Computed values

- ScVBC [Pmmn]: PBE net magnetic moment μ 0.0 μ_B/atom
- rhombohedral Rh3Pd2Ni2 [R3m]: MACE-MPA-0 (machine-learned potential) single-crystal elastic constant C44 83.35 GPa
- Li2TaNbO6 [R-3]: MACE-MPA-0 (machine-learned potential) VRH shear modulus G 95.42 GPa, Young's modulus (Voigt–Reuss–Hill average) 233.7 GPa, single-crystal elastic constant C11 266.2 GPa, single-crystal elastic constant C12 56.13 GPa, single-crystal elastic constant C13 94.57 GPa, single-crystal elastic constant C33 250.2 GPa
- monoclinic TiMo2SnSe8 [C2/m], -3% [001] uniaxial strain: PET-MAD-S 1.6 (machine-learned potential) atomic volume 23 Å3/atom
- monoclinic Co3ZnF8 [P2/m], +3% [010] uniaxial strain: r2SCAN maximum atom-resolved spin moment 2.703 μB
- rocksalt KCl [Fm-3m], at a pressure of 4 GPa: HSE06 calculated band gap 7.0 eV [experiment: KCl (Fm-3m) at ambient pressure: band gap 8.4 eV (direct)]
- Sn2Ge3Si3 [R3m]: PBEsol (remark: doubtful) electronic DOS in a window of about ±0.2 eV centered on the Fermi energy 0.052 states/eV per atom
- trigonal Ga2CS [P3m1], +3% (0001) biaxial strain, out-of-plane dimension fixed: LDA calculated min. direct gap 1.062 eV